Simulation summary

| Crystal | Symmetry | Theory | Result |
|---|---|---|---|
| Na2MnHf2Se6 | C2/m | r2SCAN+rVV10 shifted to the HSE06 gap | calculated offset of the absorption onset above the band gap 0.22 eV; direct absorption onset at α = 10 μm⁻¹ 2.51 eV; direct contribution to the absorption coefficient at 589 nm 0.70 per μm; η_max of an ideal 0.5 μm thick solar cell (direct transitions only) 18.3 % |
| Mg3SnSe4 | No. 121 | r2SCAN+rVV10 shifted to the HSE06 gap | calculated offset of the absorption onset above the band gap 0.75 eV; direct absorption onset at α = 10 μm⁻¹ 2.45 eV; direct contribution to the absorption coefficient at 589 nm 0.00 per μm; η_max of an ideal 0.5 μm thick solar cell (direct transitions only) 9.6 % |
| WMoSe2S2 | No. 187 | r2SCAN+rVV10 shifted to the HSE06 gap | calculated offset of the absorption onset above the band gap 0.92 eV; direct absorption onset at α = 10 μm⁻¹ 2.15 eV; direct contribution to the absorption coefficient at 589 nm 7.8 per μm; η_max of an ideal 0.5 μm thick solar cell (direct transitions only) 11.7 % |
| KNa2CrO4 | No. 23 | r2SCAN+U shifted to the HSE06 gap | calculated offset of the absorption onset above the band gap 0.27 eV; direct absorption onset at α = 10 μm⁻¹ 4.37 eV; direct contribution to the absorption coefficient at 589 nm 0.00 per μm; η_max of an ideal 0.5 μm thick solar cell (direct transitions only) 2.2 % |
| KCd2MnBr8 | No. 2 | r2SCAN+U+rVV10 shifted to the HSE06 gap | calculated offset of the absorption onset above the band gap 0.09 eV; direct absorption onset at α = 10 μm⁻¹ 1.12 eV; η_max of an ideal 0.5 μm thick solar cell (direct transitions only) 27.1 % |
| Tl2Bi2US6 | No. 12 | r2SCAN+rVV10 shifted to the HSE06 gap | calculated offset of the absorption onset above the band gap 0.16 eV; direct absorption onset at α = 10 μm⁻¹ 3.58 eV; direct contribution to the absorption coefficient at 589 nm 0.00 per μm; η_max of an ideal 0.5 μm thick solar cell (direct transitions only) 9.9 % |
| BaWS4 | No. 14 | r2SCAN+rVV10 shifted to the HSE06 gap | calculated offset of the absorption onset above the band gap 0.01 eV; direct absorption onset at α = 10 μm⁻¹ 2.79 eV; direct contribution to the absorption coefficient at 589 nm 0.00 per μm; η_max of an ideal 0.5 μm thick solar cell (direct transitions only) 11.0 % |
| CsKAgF6 | No. 5 | r2SCAN shifted to the HSE06 gap | calculated offset of the absorption onset above the band gap 0.01 eV; direct absorption onset at α = 10 μm⁻¹ 3.97 eV; direct contribution to the absorption coefficient at 589 nm 0.00 per μm; η_max of an ideal 0.5 μm thick solar cell (direct transitions only) 4.5 % |
| BiMgInCl6 | No. 163 | r2SCAN shifted to the HSE06 gap + SOC | calculated offset of the absorption onset above the band gap 0.02 eV; direct absorption onset at α = 10 μm⁻¹ 2.84 eV; direct contribution to the absorption coefficient at 589 nm 0.00 per μm; η_max of an ideal 0.5 μm thick solar cell (direct transitions only) 8.8 % |
| AcCuOsO6 | P1 | r2SCAN shifted to the HSE06 gap | calculated offset of the absorption onset above the band gap 0.00 eV; direct absorption onset at α = 10 μm⁻¹ 1.45 eV; direct contribution to the absorption coefficient at 589 nm 21 per μm; η_max of an ideal 0.5 μm thick solar cell (direct transitions only) 32.7 % |
| InCrCl4 | No. 15 | r2SCAN+U+rVV10 shifted to the HSE06 gap | calculated offset of the absorption onset above the band gap 0.05 eV; direct absorption onset at α = 10 μm⁻¹ 3.77 eV; direct contribution to the absorption coefficient at 589 nm 0.00 per μm; η_max of an ideal 0.5 μm thick solar cell (direct transitions only) 14.8 % |
| KPb2UCl8 | P2/m | r2SCAN+U shifted to the HSE06 gap | calculated offset of the absorption onset above the band gap 0.41 eV; direct absorption onset at α = 10 μm⁻¹ 5.26 eV; direct contribution to the absorption coefficient at 589 nm 0.00 per μm; η_max of an ideal 0.5 μm thick solar cell (direct transitions only) 12.5 % |
| BaY2TiN4 | Cmcm | r2SCAN shifted to the HSE06 gap | calculated offset of the absorption onset above the band gap 0.40 eV; direct absorption onset at α = 10 μm⁻¹ 2.95 eV; direct contribution to the absorption coefficient at 589 nm 0.00 per μm; η_max of an ideal 0.5 μm thick solar cell (direct transitions only) 9.6 % |
| Cd5SeS4 | No. 160 | r2SCAN+rVV10 shifted to the HSE06 gap | calculated offset of the absorption onset above the band gap 0.09 eV; direct absorption onset at α = 10 μm⁻¹ 3.26 eV; direct contribution to the absorption coefficient at 589 nm 2.7 per μm; η_max of an ideal 0.5 μm thick solar cell (direct transitions only) 24.8 % |
| IrAsBr2 | No. 156 | r2SCAN+rVV10 shifted to the HSE06 gap | calculated offset of the absorption onset above the band gap 0.55 eV; direct absorption onset at α = 10 μm⁻¹ 3.00 eV; direct contribution to the absorption coefficient at 589 nm 0.00 per μm; η_max of an ideal 0.5 μm thick solar cell (direct transitions only) 5.3 % |
| CeCrN2H | No. 123 | r2SCAN shifted to the HSE06 gap | calculated offset of the absorption onset above the band gap 0.00 eV; direct absorption onset at α = 10 μm⁻¹ 1.55 eV; direct contribution to the absorption coefficient at 589 nm 42 per μm; η_max of an ideal 0.5 μm thick solar cell (direct transitions only) 33.0 % |
| K8Bi2Te | Immm | r2SCAN shifted to the HSE06 gap + SOC | calculated offset of the absorption onset above the band gap 0.23 eV; direct absorption onset at α = 10 μm⁻¹ 1.72 eV; direct contribution to the absorption coefficient at 589 nm 22 per μm; η_max of an ideal 0.5 μm thick solar cell (direct transitions only) 10.0 % |
| BaAuTeF | No. 129 | r2SCAN+rVV10 shifted to the HSE06 gap | calculated offset of the absorption onset above the band gap 0.43 eV; direct absorption onset at α = 10 μm⁻¹ 2.77 eV; direct contribution to the absorption coefficient at 589 nm 2.2 per μm; η_max of an ideal 0.5 μm thick solar cell (direct transitions only) 18.1 % |
| KNpBr6 | No. 12 | r2SCAN+rVV10 shifted to the HSE06 gap | calculated offset of the absorption onset above the band gap 0.42 eV; direct absorption onset at α = 10 μm⁻¹ 2.57 eV; direct contribution to the absorption coefficient at 589 nm 0.27 per μm; η_max of an ideal 0.5 μm thick solar cell (direct transitions only) 16.9 % |
| Rb8Bi2Se | Immm | r2SCAN+rVV10 shifted to the HSE06 gap | calculated offset of the absorption onset above the band gap 0.24 eV; direct absorption onset at α = 10 μm⁻¹ 2.00 eV; direct contribution to the absorption coefficient at 589 nm 15 per μm; η_max of an ideal 0.5 μm thick solar cell (direct transitions only) 15.9 % |
| Sr2CaSnSe4 | No. 10 | r2SCAN+rVV10 shifted to the HSE06 gap | calculated offset of the absorption onset above the band gap 0.18 eV; direct absorption onset at α = 10 μm⁻¹ 3.14 eV; direct contribution to the absorption coefficient at 589 nm 0.00 per μm; η_max of an ideal 0.5 μm thick solar cell (direct transitions only) 11.4 % |
| LiAgAt2 | P3m1 | r2SCAN shifted to the HSE06 gap + SOC | calculated offset of the absorption onset above the band gap 0.07 eV; direct absorption onset at α = 10 μm⁻¹ 3.31 eV; direct contribution to the absorption coefficient at 589 nm 4.5 per μm; η_max of an ideal 0.5 μm thick solar cell (direct transitions only) 28.2 % |
| CsKLi4Sb2 | No. 25 | r2SCAN+rVV10 shifted to the HSE06 gap | calculated offset of the absorption onset above the band gap 0.57 eV; direct absorption onset at α = 10 μm⁻¹ 2.38 eV; direct contribution to the absorption coefficient at 589 nm 2.6 per μm; η_max of an ideal 0.5 μm thick solar cell (direct transitions only) 19.8 % |
| InAl4Se7 | Pmn21 | r2SCAN+rVV10 shifted to the HSE06 gap | calculated offset of the absorption onset above the band gap 0.06 eV; direct absorption onset at α = 10 μm⁻¹ 2.32 eV; direct contribution to the absorption coefficient at 589 nm 1.5 per μm; η_max of an ideal 0.5 μm thick solar cell (direct transitions only) 26.8 % |